Simulation summary

Within r2SCAN+rVV10, I4/mmm Ca4Bi2O(001) on a P3121 GeO2(10-11) substrate is found to have a shortest distance across of 2.13 Å and an interface dipole of -1.38 eV.